DFT results

NiScAlS4 [Imma] by r2SCAN+rVV10 -> calculated VBM–CBM gap 1.03 eV
Ti4Ru3Cu3 [P4/mmm] by r2SCAN meta-GGA -> calculated VBM–CBM gap 0.00 eV
LuYMoFe3 [P6_3mc], double counting: fixed, bands: r2scan, kelvin: 600 by r2SCAN+DMFT at 600 K with a fixed double counting -> magnetic-ion contribution to the states at the poorer edge of the DMFT gap (0 if there is no gap or a wide band sets it) 0.00 %
ScHfGe2N5 [C2/m] by r2SCAN meta-GGA -> calculated VBM–CBM gap 1.76 eV
YMnO2(BO3) [P-1] by r2SCAN+U -> average volume per atom 10.8 A^3/atom
ilmenite AgSbO3 by r2SCAN meta-GGA -> r2SCAN electronic dielectric constant 4.31
Be3N2 [Ia-3] by an optimally tuned hybrid (PBE-based) -> excess of the minimum direct energy gap over Eg as predicted by the optimally tuned hybrid 0.00 eV, tuned fraction of short-range exact exchange 29.2 %, Wannier spread Ω of the orbital used for tuning 1.22 Å²
YRhOsS5 [P63mc] by r2SCAN+rVV10 -> average volume per atom 19.3 A^3/atom
Tl2Ba2GeSe5 [P2_1] by r2SCAN meta-GGA -> formation energy per atom -1.24 eV atom⁻¹
Mo2Fe3Si [P6_3/mmc], double counting: fixed, bands: r2scan, kelvin: 600 by r2SCAN+DMFT at 600 K with a fixed double counting -> magnetic-ion contribution to the states at the poorer edge of the DMFT gap (0 if there is no gap or a wide band sets it) 0.00 %
LiBaLaTeO6 [R3], (10-11) slab by r2SCAN+rVV10 -> surface energy per unit area 0.97 J m-2
LaPdCu2 [Pnma] by r2SCAN+rVV10 -> average volume per atom 18.3 A^3/atom
Hf4CrC5 [I4/m] by r2SCAN meta-GGA -> maximum local magnetic moment 2.18 Bohr magnetons, spontaneous magnetization 0.00 T, Fermi-level spin polarization magnitude 0.00 %, magnetic energy difference ΔE = E_other − EFM (lowest-energy other order) -38 meV per magnetic atom
Ca3Al2Si3O12 [Ia-3d], (110) slab by r2SCAN meta-GGA -> IP 5.92 eV
Fe2CoNi5Al4 [P-3m1] by r2SCAN meta-GGA -> maximum local magnetic moment 3.04 Bohr magnetons, spontaneous magnetization 0.00 T, Fermi-level spin polarization magnitude 0.00 %, magnetic energy difference ΔE = E_other − EFM (lowest-energy other order) -8 meV per magnetic atom
Be4As2S [I-4m2], (103) slab by r2SCAN+rVV10 -> surface energy per unit area 0.81 J m-2
PbIn2Te4 [P4/nbm] by r2SCAN+rVV10 -> average volume per atom 34.3 A^3/atom
Zr2FeNi [Pmma] by r2SCAN meta-GGA -> bulk elastic modulus 126 GPa
Pb3CdZn2O6(OH)6 [Pnc2] by r2SCAN+rVV10 -> net magnetization 0.00 μB per atom
Be2GeON2 [C2] by r2SCAN meta-GGA -> mass density 4.38 g/cm^3, energy relative to competing phases 69 meV atom⁻¹, cohesive energy 5.42 eV atom⁻¹
ZrO(NO3)2 [P21/m] by r2SCAN+rVV10 -> net magnetization 0.00 μB per atom
GaSi2Sb [P-42m] by r2SCAN+rVV10 -> net magnetization 0.00 μB per atom
Rb7Si2O7(NO3) [R3], start: HSE06 by GW (G0W0 from HSE06) -> calculated VBM–CBM gap 4.10 eV
ZrMnNi2Ga2 [P-3m1] by r2SCAN meta-GGA -> elastic shear modulus 51 GPa, modulus of elasticity 133 GPa